Calculated properties

Q: What does PET-MAD-S 1.6 (machine-learned potential) give for the hexagonal PtSiZr(10-10) surface in P6<sub>3</sub>mc, #186 (3.6 Å film)?
A: The surface energy is 2.14 J/m².

Q: What does LDA+U give for the orthorhombic CrInO<sub>3</sub>(001) surface in Pnma, #62 (5.2 Å film) (remark: not the ground state)?
A: The magnetic moment is 0.60 μB per atom.

Q: What does GGA-PBEsol give for the monoclinic CdS<sub>2</sub>Zn(010) surface in Cm, #8 (7.9 Å film)?
A: The surface energy is 0.44 J/m².

Q: What does r²SCAN give for trigonal B<sub>2</sub>CCo<sub>9</sub>Sn<sub>3</sub> in P-3m1, #164?
A: The density is 9.123 g/cm³, the mean distance to the nearest neighbour is 2.053 Å, the lattice constant a is 5.404 Å, the lattice constant c is 6.623 Å, the mean distance from B to its 6 nearest neighbours is 1.929 Å and the mean distance from C to its 6 nearest neighbours is 1.874 Å.